{"formula": "Mo(CH2CHCH2)4 + O → Mo(CH2CHCH2)3 + CH2CH(CH2)O reaction with all species adsorbed on Mo(110)", "xc": "rev-vdW-DF2", "remark": "this method puts whole depositions too far uphill", "reaction energy (each species adsorbed separately) [eV]": -2.45}
{"formula": "the reaction Ir(hfac)* + H* → Ir* + Hhfac* on Ir(211)", "case": "Hhfac: hexafluoroacetylacetone (enol), hfac: hexafluoroacetylacetonate", "xc": "rev-vdW-DF2", "remark": "this method puts whole depositions too far uphill", "reaction energy (each species adsorbed separately) [eV]": 0.42}
{"formula": "dissociation step *AlH(CH2CHCH2) → *AlH + *CH2CHCH2 on the (110) facet of CoAl terminated by both Al and Co", "xc": "r2SCAN+rVV10//rev-vdW-DF2", "remark": "this method puts whole depositions too far uphill; the slab's lower magnetic state isn't used", "reaction energy (each species adsorbed separately) [eV]": 0.06}
{"formula": "clean (111) surface of copper", "case": "reaction toluidine → C7H8N* + H* (by C-H scission; toluidine = p-toluidine), cell footprint 0.88 nm²", "xc": "rev-vdW-DF2//r2SCAN+rVV10", "remark": "not checked against measurements", "reaction energy (from the separated reactants to the adsorbed products) [eV]": -0.17}
{"formula": "splitting of chemisorbed C2H4 into adsorbed CH2CH and a hydrogen adatom on Si-terminated TaSi2(10-12)", "xc": "RPBE//rev-vdW-DF2", "remark": "not checked against measurements", "reaction energy (each species adsorbed separately) [eV]": -0.03}
{"formula": "pristine C54-TiSi2(001)", "case": "reaction Ru(chd)(CO)3 → C9H7O3Ru* + H* (by C-H scission; Ru(chd)(CO)3 = tricarbonyl(1,3-cyclohexadiene)ruthenium), cell footprint 1.57 nm²", "xc": "rev-vdW-DF2//r2SCAN+rVV10", "remark": "not checked against measurements; the product is barely a minimum; the slab has a lower form", "reaction energy (from the separated reactants to the adsorbed products) [eV]": -2.09}
{"formula": "4H-SiC(11-20) with all other sites capped by H", "case": "reaction SiH2(g) → SiH2* (addition to dangling bonds; the Si atom bridges the two sites) at two bonded surface atoms (bare Si and bare C), cell cross-section 1.07 nm² parallel to the surface", "xc": "ωB97M-V//r2SCAN+rVV10", "remark": "not checked against measurements; a structure isn't fully relaxed", "reaction energy (from the separated reactants to the product) [eV]": -3.27}
{"formula": "clean (110) surface of tungsten", "case": "reaction Mo(CO)6 → Mo(CO)5* + CO* at a full inhibitor layer of thiophene (bound by thiophene → C4H4S*; 2.7 per nm²), less one molecule per cell,, cell footprint 1.48 nm²", "xc": "r2SCAN+rVV10", "remark": "not checked against measurements; other bonds change too", "reaction energy (from the separated reactants to the adsorbed products) [eV]": -4.06}